Computed values

According to r²SCAN, a (10-1)-oriented monoclinic Cd1 Hg2 S3 surface (C2, no. 5) has a specific surface energy of 0.3 J m-2.

According to phonons at Γ and the response to a field (r2SCAN), monoclinic Ge1 Sb1 Te4 Y1 (Cm, no. 8) has a zero-frequency dielectric constant ε(0) given to AMSET of 20.5 and an effective POP energy of 17 meV.

At the r²SCAN level, a (110)-oriented cubic Bi2 C1 Sr6 surface (Fm-3m, no. 225) shows a vacuum work function of 2.7 eV.

According to r2SCAN+rVV10, CdIn2SnP4 (P-42m) has a density of 4.79 g/cm^3, an energy above the lowest-energy combination of other phases of 13 meV per atom and a cohesion energy of 3.28 eV atom⁻¹.

According to phonons at Γ and the response to a field (r2SCAN+rVV10), GaSe3 (P-1) (temperature: 900, bands: hse06, carriers: holes, doping: 19) has a zero-frequency dielectric constant ε(0) given to AMSET of 8.5 and an effective POP energy of 20 meV.

At the r²SCAN level, orthorhombic Ga1 Ni2 Sc7 (Pmmn, no. 59) shows an average volume per atom of 20 Å^3/atom.

According to HSE06 with spin-orbit coupling where it matters, at 300 K, Bi2O3 (I-43d) has a m*<sub>DOS</sub>,e (HSE06) of 8.87 m_e.

At the r²SCAN level, rhombohedral Al2 Hf1 Mn2 N4 O1 (R3m, no. 160) shows a ΔE<sub>f</sub> of -1.5 eV atom⁻¹.